Task: estimate the HSE06-D3(BJ)//r2SCAN+rVV10 result for the reaction Ru(tmm)(CO)3 → Ru(tmm)(CO)2* + CO (Ru(tmm)(CO)3 = tricarbonyl(trimethylenemethane)ruthenium) on amorphous SiO2 film surface with an areal OH density of 4.1/nm² (1.45 nm² cell) (remark: r2SCAN+rVV10 missed its lab check on barriers; one patch of a glass that a learned potential made; the saddle may be that of another motion; the slab has a lower form).
Answer: E_TS relative to the separated reactants 0.94 eV

Task: estimate the rev-vdW-DF2//r2SCAN+rVV10 result for the reaction Ru(tmm)(CO)3 → Ru(tmm)(CO)2* + CO* (Ru(tmm)(CO)3 = tricarbonyl(trimethylenemethane)ruthenium) at a full inhibitor layer of butanal (bound by butanal → C4H7O* + ½ H2; 4.0 per nm²), less one molecule per cell, on pristine W(110) (1.48 nm² cell) (remark: not checked against measurements; the inhibitors move aside, over an unknown barrier; the top may be a constrained point on the way into the layer).
Answer: E_TS relative to the separated reactants 0.56 eV and transition-state energy difference between the inhibited and uninhibited surfaces (inhibited − uninhibited, each at its best site) 5.48 eV

Q: What does r2SCAN+rVV10 give for the reaction H2 → H* + H* on pristine Ru(0001) (1.01 nm² cell) (remark: this method missed its lab check on barriers)?
A: The E_TS relative to the separated reactants is -0.66 eV.

Q: What does HSE06-D3(BJ)//r2SCAN+rVV10 give for the reaction N-H* + Ru(EtCp)(NC4H4) → N-Ru(EtCp)* + pyrrole (Ru(EtCp)(NC4H4) = (ethylcyclopentadienyl)(pyrrolyl)ruthenium) at a full inhibitor layer of acetylacetone (enol) (bound by Hacac + NH2* → C5H7O2* + NH3; 3.4 per nm²) on amorphous Si3N4 with 4.3 NH2 and 4.3 NH per nm² (1.16 nm² cell) (remark: not checked against measurements; from a constrained structure, not a true saddle; its edge-sharing tetrahedra may be unusually reactive; one patch of a glass that a learned potential made; the slab has a lower form)?
A: The E_TS relative to the separated reactants is 5.30 eV, the surface reaction barrier starting from the adsorbed state is 6.04 eV and the transition-state energy difference between the inhibited and uninhibited surfaces (inhibited − uninhibited, each at its best site) is 5.05 eV.

Task: estimate the r2SCAN+rVV10 result for the reaction [C4H4N]* + MoCl5 → Cl* + [C4H4N]MoCl4 at a full inhibitor layer of pyrrole (bound by pyrrole + OH* → C4H4N* + H2O; 2.7 per nm²) on amorphous Al2O3 film surface with an areal OH density of 7.2/nm² (1.11 nm² cell) (remark: not checked against measurements; from a constrained structure, not a true saddle; one patch of a glass that a learned potential made; the slab has a lower form).
Answer: E_TS relative to the separated reactants 0.23 eV and surface reaction barrier starting from the adsorbed state 1.75 eV